DFT results

Formula  Symmetry  Case  Method  Result
Cs$_4$Sr$_4$AsPBi$_2$  I4mm  -  GW (G₀W₀@HSE06)  calculated direct gap E$_g$,dir 1.609 eV
Al$_3$InPSb$_3$  R3m  -  DD-r²SCANH+SOC  calculated direct gap E$_g$,dir 0.904 eV
As$_2$OSe$_2$  C2/m  -  HSE06+D3(BJ)  calculated direct gap E$_g$,dir 1.365 eV
CdCs$_2$Te$_2$  Ibam  -  HSE  calculated direct gap E$_g$,dir 2.755 eV
Ag$_2$TeI$_4$  I4/m  under biaxial strain of +1.6% in the (100) plane  SOGGA11-X  calculated direct gap E$_g$,dir 4.055 eV
Sr4OSe3  P4/mmm  -  HSE  calculated direct gap E$_g$,dir 2.661 eV
InAgMg$_2$Se$_4$  I$\bar{4}$2m  -  HSE  calculated direct gap E$_g$,dir 2.188 eV; hole effective mass m$_h$* harmonically averaged over directions 0.432 m_0; VRH shear modulus G 16.02 GPa; Young's modulus (Voigt–Reuss–Hill average) 43.28 GPa; elastic constant C$_{11}$ 62.00 GPa; elastic constant C$_{12}$ 42.72 GPa
Sr4Ga6O12Te  I-43m  -  LC-ωPBE  calculated direct gap E$_g$,dir 8.233 eV; VRH shear modulus G 24.66 GPa; Young's modulus (Voigt–Reuss–Hill average) 67.40 GPa; elastic constant C$_{11}$ 106.4 GPa; elastic constant C$_{12}$ 73.33 GPa; elastic constant C$_{44}$ 32.25 GPa